Computed values

NbSi4C5 (I-4m2), neutral C-on-Si antisite (site 2 of 2), 50-atom cell / r2SCAN+D3(BJ)-ATM / D(E) averaged from about 0.4 eV below to about 0.4 eV above EF 0.244 states/eV per atom
orthorhombic BaSrAu2Sn2 (Imm2) / vdW-DF2 / D(E) averaged from about 0.4 eV below to about 0.4 eV above EF 0.772 states/eV per atom
tetragonal AgCu5P (P4/mmm), Te at the P position, 1 out of 4 / LDA / D(E) averaged from about 0.4 eV below to about 0.4 eV above EF 0.331 states/eV per atom
monoclinic SrCa5Zn6 (C2/m) / GAM / D(E) averaged from about 0.4 eV below to about 0.4 eV above EF 0.687 states/eV per atom
tetragonal SrCaNb2O6 (I-42m) / SG4 / D(E) averaged from about 0.4 eV below to about 0.4 eV above EF 0.287 states/eV per atom
trigonal Ti8Si2C3N3 (P-3m1), Zr at the Ti position (next to 6 N), 4.17% Zr doping / PBEsol / D(E) averaged from about 0.4 eV below to about 0.4 eV above EF 0.316 states/eV per atom
rhombohedral Ca2Pd3Ag (R-3m) / r2SCAN+rVV10 / D(E) averaged from about 0.4 eV below to about 0.4 eV above EF 0.390 states/eV per atom
orthorhombic ScTiN (Pnma), neutral Ti vacancy defect, periodic cell with 24 atoms / r2SCAN / D(E) averaged from about 0.4 eV below to about 0.4 eV above EF 0.761 states/eV per atom